Calculated properties

[PBEsol] rock-salt TiN [Fm-3m], (001) surface, 4.2 Å film: vacuum work function = 2.6 eV; vs experiment: TiN (Fm-3m): work function 4.7 eV
[PBE] MgZn₄S₄Se [R3m, rhombohedral]: heat of formation = -0.9 eV atom⁻¹
[r2SCAN] ordered Hf₀.₇₅Zr₀.₂₅O₂ [P1, triclinic]: calculated maximum gap around the Fermi energy = 4.600 eV, calculated electronic gap between occupied and empty levels = 4.600 eV
[PBE] WGeSi, (001) film, about 12 Å thick ({101} on the underlying tetragonal axes), with Ti for the outermost Ge: DOS near E_F (about ±0.2 eV) = 0.710 states/eV per atom
[PBE] Pt2PBr [R3m], sheet, 1 layer (remark: doubtful): electron affinity χ = 4.8 eV
[MACE-MPA-0 (machine-learned potential)] Cd2HgCl6, neutral Cd vacancy in a sheet, 27-atom cell, from the pure elements: ΔE_f = 3.4 eV
[PBE] CsRbSn₄Cl₅Br₅ [P1, triclinic]: heat of formation = -1.2 eV atom⁻¹
[B3LYP] Sc2TaNbO8 [Immm]: calculated E_g = 4.0 eV